{"formula": "ordered TlAlS0.5Se1.5", "sg": "P3m1", "case": "-2.4% uniaxial strain along [1-100], other dimensions held", "xc": "hybrid DFT (HSE06)", "calculated smallest direct gap [eV]": 1.350}